When RaSeS in C2/m is calculated with r²SCAN+rVV10, the density ρ is 5.86 g/cm³, the decomposition energy ΔE_d (compound minus competing phases) is 48 meV per atom and the cohesive energy is 4.02 eV per atom.
When Ni3Cu4Al8 in Pm-3m is calculated with PBE, the density ρ is 5.37 g/cm³, the decomposition energy ΔE_d (compound minus competing phases) is 41 meV per atom, the cohesive energy is 4.10 eV per atom and the Fermi-level density of states is 0.24 per eV per atom.